[revPBE] rhombohedral CeHgO3 (R32, No. 155), neutral missing mercury atom, 30-atom supercell (remark: doubtful: the moment doesn't fit the electron count, so bands are partly filled on this k-mesh): total spin magnetic moment of the cell = 1.33 μ_B, largest on-site spin moment = 0.160 μ_B
[SevenNet-0 (machine-learned potential)] tetragonal Nb2Cr2CN (P4mm, No. 99): elastic constant C44 = 62.63 GPa, ν_H = 0.371, polycrystalline longitudinal sound velocity = 6.769 km/s, aggregate shear-wave velocity V_S = 3.061 km/s, elastic Debye temperature θ_D = 457.7 K
[PW91] cubic palladium diselenide (Pa-3, No. 205), (100) slab, 15.8 Å thick: D(E) averaged from about 0.2 eV below to about 0.2 eV above E_F = 0.563 states/eV per atom
[DFT (PBE)] Ni3Pd, (111) film, approximately 8 Å thick, with Co on the outermost Ni sites: average nearest-neighbor distance = 2.486 Å, thickness t measured between outermost atomic centres = 6.534 Å, nearest-neighbor distance between a substituted site and the rest of the film = 2.455 Å
[DFT (PBEsol)] orthorhombic GeTi3O8 (Immm, No. 71), neutral missing titanium atom (site 1 of 2), 36-atom supercell (remark: doubtful: the moment doesn't fit the electron count, so bands are partly filled on this k-mesh): total spin magnetic moment of the cell = 1.593 μ_B, largest on-site spin moment = 0.125 μ_B
[DFT (PBE)] triclinic ZrGeSi2N4O2 (P1, No. 1) (remark: doubtful: it includes the strain energy of another functional's geometry): heat of formation = -1.32 eV/atom
[PET-OMat-S (machine-learned potential)] ZrGeSi (C2/c): cell volume per atom = 17.6 Å³ per atom
[DFT (PBEsol)] orthorhombic CoPdNiSi6 (Imm2, No. 44), (100) slab, 7.7 Å thick: surface energy = 1.42 J m-2
[hybrid DFT (HSE06)] trigonal CaMgTe2 (P3m1, No. 156), (11-20) slab, 9.5 Å thick: calculated E_g^dir = 3.347 eV
[DFT (r2SCAN)] monoclinic NiCu5 (C2/m, No. 12), (100) slab, 6.1 Å thick: D(E) averaged from about 0.2 eV below to about 0.2 eV above E_F = 0.427 states/eV per atom
[r²SCAN+D3(BJ)-ATM] trigonal ZrTaNb2N4 (P3m1, No. 156), (11-20) slab, 4.5 Å thick: work function φ = 3.96 eV
[DFT (PBE)] rhombohedral ordered Sn0.375Si0.5Ge0.125 (R3, No. 146): cell volume per atom = 23.5 Å³ per atom